Computed values

- cubic Laves phase Co2Ta: r²SCAN Ta-projected mean phonon frequency 107 cm⁻¹, Co-projected mean phonon frequency 231 cm⁻¹